Simulation summary

Task: estimate the DFT (r2SCAN) result for Sb-doped Si3Ge (P-4m2, 3.12% of Ge sites substituted, 3.8×10²⁰ cm⁻³) (ordered alloy phase, periodic dopants in the neutral charge state, undoped r2SCAN lattice vectors, spin-orbit effects omitted) (remark: not checked against measurements).
Answer: band velocity relative to the undoped band's (corrected for the array's band folding, at the Fermi surface) 1.01, spectral weight kept by the unfolded band (at the Fermi surface) 97 %, share of the band on Sb (at the Fermi surface) 4.1 % and share of the band on the replaced atom before doping (at the Fermi surface) 1.3 %

Task: estimate the B3LYP-D4/C-PCM with 12 explicit outer waters result for aqueous [PbF2(OH)]⁻ (trigonal pyramidal, singlet).
Answer: mean bond length from Pb to F 2.312 Å, mean bond length from Pb to hydroxide 2.252 Å, number of hydrogen bonds donated to the outer waters 1 and number of hydrogen bonds accepted from the outer waters 7